We ran AM05 on ZrPbO4 [I41/a, No. 88] and found that its electron effective mass m* is 0.38 m_0.
We ran PBEsol+D3 on BeCdGe2P4 [I-4] and found that its electron effective mass m* is 0.26 m_0.
We ran r²SCAN on BaPbSe2 [P63/mmc] and found that its electron effective mass m* is 0.25 m_0.
We ran mTASK on Mg2CdZnTe4 [Pmm2, No. 25] and found that its electron effective mass m* is 0.22 m_0.
We ran vdW-DF2 on W2STeSe2 [Cm, No. 8] and found that its electron effective mass m* is 0.61 m_0.
When CsLi2P [Pmmn, No. 59] is calculated with r²SCAN, the electron effective mass m* is 0.32 m_0.
We ran r²SCAN on Sc2GaAlN4 [P4/mmm, No. 123] and found that its electron effective mass m* is 0.31 m_0.
When Ba2ZrTiN4 [I-4, No. 82] is calculated with HLE17, the electron effective mass m* is 1.45 m_0.
We ran r²SCAN on Sn3Ge3SeSTe4 [Cm, No. 8] (remark: doubtful) and found that its electron effective mass m* is 0.25 m_0.
We ran optB88-vdW+U on CdZn3S3Se [P3m1, No. 156] and found that its electron effective mass m* is 0.16 m_0.
When Cd4SbAsCl2 [I-4, No. 82] is calculated with r²SCAN, the electron effective mass m* is 0.12 m_0.
When Sr2CaTe3 [P-3m1, No. 164] is calculated with r²SCAN, the electron effective mass m* is 0.36 m_0.
When Mo2O2Br7Cl [P1] is calculated with r2SCAN+D3(BJ), the electron effective mass m* is 0.94 m_0.
We ran r²SCAN on BaCaAuSb [F-43m, No. 216] and found that its electron effective mass m* is 0.17 m_0.
When KLaTi2O6 [C2/m, No. 12] is calculated with r²SCAN (remark: doubtful), the electron effective mass m* is 1.64 m_0.
When LaAgSe2 [P2/m] is calculated with TASK, the electron effective mass m* is 0.69 m_0.
We ran r²SCAN on NaGeP [P3m1, No. 156] and found that its electron effective mass m* is 0.27 m_0.
When InB4N3P2 [Imm2, No. 44] is calculated with PBEsol, the electron effective mass m* is 0.39 m_0.
When YSeO [Cmce, No. 64] is calculated with r²SCAN (remark: doubtful), the electron effective mass m* is 0.41 m_0.
When Tl2TeCl2Br4 [I4/m, No. 87] is calculated with PBEsol, the electron effective mass m* is 0.57 m_0.
When Be2TeSe [Cmmm] is calculated with r²SCAN, the electron effective mass m* is 0.44 m_0.
We ran rVV10 on SnPt2Se6 [C2/m, No. 12] (remark: doubtful: the gap is so narrow that the bands may be inverted) and found that its electron effective mass m* is 0.39 m_0.
When Bi3AsS3Te3 [Pm, No. 6] is calculated with HSE06+D3(BJ), the electron effective mass m* is 0.40 m_0.
When Cs3FCl2 [P-3m1, No. 164] is calculated with TASK, the electron effective mass m* is 0.64 m_0.